Calculated properties

Calculations on InTeI in P2₁/c, monoclinic with r2SCAN+rVV10 yield an elastic constant C11 of 16.4 GPa, an elastic constant C12 of 9.0 GPa, an elastic constant C13 of 11.4 GPa, an elastic constant C22 of 38.2 GPa, an elastic constant C23 of 14.2 GPa and an elastic constant C33 of 31.4 GPa.
With r²SCAN, we obtain for NiPd3Ge2 in Ibam an E_f of -0.4 eV/atom.
Calculations on Mn2AsP in Pmma with r²SCAN yield a spectral extent of optical hyperbolicity of 0.00 eV and an interband ε2 averaged over 800–2500 nm of 35.
Calculations on discandium carbide in P6₃/mmc, hexagonal with r²SCAN yield a bare plasma frequency ωpl of 2.10 eV, a vF,rms of 2.69 ×10⁵ m/s, a figure of merit ρ0λ of 30.9 ×10⁻¹⁶ Ω m², a smallest intraband plasma frequency of 1.49 eV, a highest plasma frequency ωp in any direction of 2.35 eV and a product of bulk resistivity and mean free path (ρ0λ) along the optimal axis of 24.3 ×10⁻¹⁶ Ω m².